## V₂BN [Cmcm, no. 63]
r2SCAN meta-GGA results
net magnetic moment: 0.0 μB per atom